With PBEsol, we obtain for Ba3TaTi2O9 [Cmmm] a formation energy per atom of -3.2 eV/atom.